Simulation summary

compound	space group	system	method	remark	result
monoclinic Sr4Ag3AuBi4	Cm, no. 8	-	vdW-DF-cx	doubtful: it includes the strain energy of another functional's geometry	E_mix (ref. SrAuBi and SrAgBi, both P63mc) 0.359 meV per atom
monoclinic BaYZn4	C2/m, no. 12	-	PBEsol	-	computed VBM–CBM gap 0.00 eV
CuAu-ordered GaAlN2	P-4m2	+3.38% shear strain between [100] and [001]	PET-OMAD-S (machine-learned potential)	-	energy difference ΔE with respect to the unstrained lattice 5.780 meV per atom; shear component of the stress tensor 5.004 GPa
monoclinic AgCd2GaSe3S	Cm, no. 8	-	PBEsol	-	CBM effective mass 0.06 m_e